Simulation summary

At the scalar-relativistic Hartree-Fock level, a free pair of neutral hydrogen and calcium atoms (lowest electronic state found, relative to the separated-atom limit) (remark: not checked against measurements) shows an interatomic potential at 0.6 Å of 44.10 eV, an interatomic potential at 0.7 Å of 28.16 eV, an interatomic potential at 0.8 Å of 19.04 eV, an interatomic potential at 0.9 Å of 13.25 eV, an interatomic potential at 1 Å of 9.222 eV and an interatomic potential at 1.1 Å of 6.274 eV.
At the r²SCAN on HSE06 geometries level, an Au substitutional on Si (AuSi) in alpha-quartz silica (charge -2, spin 1/2, about C1 symmetry, nucleus: O with 1 Si at 1.57 Å and 1 Au at 1.97 Å, 1.97 Å from the atom with the most spin, the higher in isotropic coupling's size of 2 such) (remark: in a test radical the isotropic part was over 25% off the all-electron value) shows a ¹⁷O hyperfine coupling (Axx + Ayy + Azz)/3 of -13.4 MHz and an anisotropic ¹⁷O hyperfine coupling constant b (A∥ = a + 2b) of -9.35 MHz.
At the ωB97M-V//ωB97X-D3(BJ) level, the gas-phase dissociation Si(OH)(OEt)3⁺ → Si(OH)(OEt)2 + OEt⁺ (rearranged) (remark: not checked against measurements) shows a dissociation energy (T = 0 K) of 2.21 eV.
At the transition-state theory on rev-vdW-DF2//r²SCAN+rVV10 level, the reaction PH3(g) → PH2* + H* (dissociative adsorption) at the two atoms of one dimer (bare Si and bare Si) on clean (001) surface of silicon with 2×1 periodicity (surface supercell of 2.36 nm²) (remark: r2SCAN+rVV10 missed its lab check on barriers) shows a log10 of the rate in s⁻¹ per unoccupied site for gas-phase reactant at 1 Torr crossing the barrier at 600 °C of 4.6, a log10 of the rate in s⁻¹ per unoccupied site for gas-phase reactant at 1 Torr crossing the barrier at 800 °C of 4.3, a log10 of the rate in s⁻¹ per unoccupied site for gas-phase reactant at 1 Torr crossing the barrier at 1000 °C of 4.0, a log10(k/s⁻¹) from the adsorbed state at 400 °C of 7.9, a log10(k/s⁻¹) from the adsorbed state at 600 °C of 9.0 and a log10(k/s⁻¹) from the adsorbed state at 800 °C of 9.6.
According to LC-ωPBE-D3(BJ)/SMD//B3LYP-D4 with no outer waters and a literature proton hydration energy, the aqueous equilibrium C5H12NO2S⁺ ⇌ C5H11NO2S + H⁺ (ligand, in any protonation state: L-methioninate) (remark: the same calculation in ωB97M-V/SMD missed its lab check; the method's mean absolute error on like measurements is 3.8 log units) has an acid ionization constant (pK_a) at 25 °C of 3.4.
At the r²SCAN + transition-state theory with a kT/h prefactor level, near-interface oxygen vacancy in a-HfO2/a-InGa3Zn2O8 (0.2 Å into the amorphous HfO2 from interface 1, total charge +1, reaction: H in the O vacancy → the vacancy + H on a nearby anion) (remark: one path at one site in one model; not checked against measurements) shows a log10 kf (kf in s⁻¹, ZPE-corrected) at 125 °C of -0.4, a log10 kf (kf in s⁻¹, ZPE-corrected) at 400 °C of 5.3, a log10 of the ZPE-corrected reverse rate constant in s⁻¹ at 125 °C of 8.2 and a log10 of the ZPE-corrected reverse rate constant in s⁻¹ at 400 °C of 10.4.
According to rev-vdW-DF2, Mo(NH)F2* + H* → Mo(NH)F* + HF* on the Mo/N-terminated β-Mo2N(001) surface (remark: this method puts whole depositions too far uphill) has a ΔE_rxn (species adsorbed separately) of 1.36 eV.
At the scalar-relativistic Hartree-Fock level, a free pair of neutral carbon and gallium atoms (lowest electronic state found, relative to the separated-atom limit) (remark: not checked against measurements) shows an interatomic potential at 0.9 Å of 48.90 eV, an interatomic potential at 1 Å of 31.83 eV, an interatomic potential at 1.1 Å of 20.74 eV, an interatomic potential at 1.2 Å of 12.79 eV, an interatomic potential at 1.3 Å of 7.455 eV and an interatomic potential at 1.4 Å of 4.008 eV.